Simulation summary

Compound & Space group & Method & Density ρ [g/cm3] & Formation energy with respect to competing phases [meV atom⁻¹] & E$_{coh}$ per atom [eV atom⁻¹] & DOS at E$_F$ [per eV per atom] \\
\hline
Nb4CoBe & F-43m & r²SCAN & 7.85 & 195 & 5.64 & 0.81 \\